DFT results

tetragonal Al₃LaZn (I4̄m2) by DFT-r2SCAN => cell volume per atom 20.7 Å^3/atom
rhombohedral AlB₃N₃Sb (R3m) by MACE-MPA-0 (machine-learned potential) => cell volume per atom 10.1 Å^3/atom